Computed values

S1 Sn1 Te1, 2D form
functional: WC
mean density of states in a window of roughly ±0.2 eV centred on E_F: 0.652 states/eV per atom